Computed values

crystal	symmetry	method	mixing enthalpy with respect to I-42d CuInSe2 and I-42d AgInSe2 [meV/atom]
CuAgIn2Se4	I-4, tetragonal	DFT (PBEsol)	3.017